FrNa₂SbS₄(100) slab (I4̄2m), 11.0 Å thick layer by HISS => ionization potential 6.87 eV
Ti₂Ta₅ (I4/mmm), neutral vacant Ta site (VTa) (next to 8 Ta), 35-atom cell, Ta-rich growth conditions by HSE06 hybrid DFT (remark: doubtful: it includes the strain energy of another functional's geometry) => formation enthalpy 2.54 eV
Sc₈Bi₃SbS₄ (Fmm2) by PET-OMAD-S (machine-learned potential) => transverse sound velocity v_t of the polycrystalline aggregate 2.654 km s⁻¹, elastic Debye temperature θ_D 315.3 K
TiVW₄N₆ (Pm), substitutional S impurity at the N site (S_N) (site 4 of 6), sublattice concentration 1/12 by r2SCAN meta-GGA => average DOS within approximately ±0.4 eV of the Fermi level 0.450 states/eV per atom
Hf₂Nb₂WC₅ (R3m), substitutional N impurity at the C site (NC) (next to 3 Hf and 3 W), sublattice concentration 1/20 by r2SCAN meta-GGA => cell length a 3.195 Å, unit-cell parameter c 39.06 Å, mean dopant–neighbour distance over the 6 closest atoms 2.330 Å, ΔV_atom/V_atom 0.063 %
defect wurtzite HC₂N₃, neutral native N interstitial (Nᵢ), 48 atoms per supercell, pure elements as reference by r²SCAN+D3(BJ)-ATM => formation enthalpy 7.25 eV
V₄CuAgGa₂ (Pm) by DFT (PBEsol) => E_form -0.07 eV per atom
Y₆BiAs₂S₃ (P1̄), neutral As on the S site (AsS) (site 1 of 2), 36 atoms per supercell, pure elements as reference by HSE06 hybrid DFT (remark: doubtful: it includes the strain energy of another functional's geometry) => formation enthalpy 0.64 eV
1T-HfTe2 (P-3m1), K substituting for Hf, 1 in 9 by mBEEF => average DOS within approximately ±0.4 eV of the Fermi level 0.351 states/eV per atom
SbSe (C2/m) by r²SCAN+D3(BJ) => E_form -0.15 eV per atom
Ca2PdAl3 (P63/mmc), (10-10) surface, 9.7 Å film by vdW-DF3-opt2 => average DOS within approximately ±0.2 eV of the Fermi level 0.534 states/eV per atom
Nb₂Pd(100) slab (Fmmm), 7.2 Å thick layer by r2SCAN meta-GGA => average DOS within approximately ±0.2 eV of the Fermi level 0.931 states/eV per atom
Zr₃SOSe₃Te (Cm) by rev-vdW-DF2 => average DOS within approximately ±0.4 eV of the Fermi level 0.193 states/eV per atom
SrPb₃Ti₄O₁₂ (Amm2), neutral vacant O site (VO) (site 3 of 5), supercell of 40 atoms by r²SCAN0 => computed highest occupied to lowest unoccupied eigenvalue gap 2.031 eV
La₇Ir₃ (P6₃mc), neutral vacant La site (VLa) (site 1 of 3), supercell of 40 atoms by r2SCAN meta-GGA => average outward displacement of the defect's nearest neighbors 0.133 Å, displacement d_max of the most displaced host atom 0.189 Å
Na₂ZnSi₂O₆ (Fdd2) by HSE06 hybrid DFT => computed maximum gap around the Fermi energy 5.886 eV, computed highest occupied to lowest unoccupied eigenvalue gap 5.886 eV
Ag3PSe4 (Pmn21), Au substituting for P, 1 in 4 by DFT (PBEsol) => substitution energy 1.62 eV
Ba₃In₂Bi₄(010) slab (C2/m), 9.8 Å thick layer by optB88-vdW => average DOS within approximately ±0.2 eV of the Fermi level 0.410 states/eV per atom
Rh₄ZnGe₂ (P4/mmm), substitutional Cd impurity at the Zn site (CdZn), sublattice concentration 1/4 by r2SCAN meta-GGA => cell length a 4.163 Å, unit-cell parameter c 5.872 Å, mean dopant–neighbour distance over the 8 closest atoms 2.624 Å, ΔV_atom/V_atom 1.664 %
Hf3TiSe5Te3 (P3m1), Cl substituting for Se (site 5 of 5), 20% Cl by DFT-LDA => average DOS within approximately ±0.4 eV of the Fermi level 0.420 states/eV per atom
A15 Ta₃Au (Pm3̄n), substitutional Ag impurity at the Au site (AgAu), sublattice concentration 1/8 by SG4 (remark: doubtful: it includes the strain energy of another functional's geometry) => substitution energy 1.18 eV
La₅In₂As (I4/mcm), substitutional Sn impurity at the As site (SnAs), sublattice concentration 1/4 by r2SCAN meta-GGA => substitution energy 0.82 eV
Mn₄SnO₈ (C2/m), neutral vacant O site (VO) (site 2 of 3), supercell of 26 atoms by LAK (remark: not the ground state) => net spin magnetic moment per cell 34 μB, largest local spin magnetic moment μ_spin 4.511 μB
Hf₃Zr₃B₃N₂ (Cm) by MS-B86bl => computed energy band gap 0.00 eV
vanadium pentoxide (V₂O₅) (C2/m), sheet, 2-layer by DFT-LDA => electron affinity 7.18 eV; vs experimental value: V2O5 (Pmmn): electron affinity = 6.46 eV
Ba₂PdPtS₁₂ (P1̄) by r²SCAN-L (remark: doubtful: it includes the strain energy of another functional's geometry) => mixing enthalpy with respect to P1̄ BaPtS₆ and P1̄ BaPdS₆ 0.424 meV atom⁻¹
SrAgBi (P63mc), (11-20) surface, 9.8 Å film by r2SCAN meta-GGA => ionization potential 3.61 eV
Rb₂ReI₆(111) slab (Fm3̄m), 19.4 Å thick layer by DFT (PBEsol) (remark: not the ground state) => electron affinity 4.60 eV
Nb₃W₂Mo(110) slab (P4mm), 9.0 Å thick layer by HSE06 hybrid DFT => average DOS within approximately ±0.2 eV of the Fermi level 0.695 states/eV per atom
Ge₄S₆TeSe, sheet by r2SCAN meta-GGA (remark: doubtful) => enthalpy of mixing from the two-dimensional end members Ge₂S₃Se and Ge₂S₃Te of the same structure type 1.931 meV atom⁻¹
YMn₂GeSi, (100) film, ~8 Å thick, outermost Mn replaced by Cr by DFT (PBEsol) => magnetic moment 0.90 μB per atom
Sc₄FeGa₃ (P4/mmm) by PET-OMat-S (machine-learned potential) => volume per atom 18.0 Å³ per atom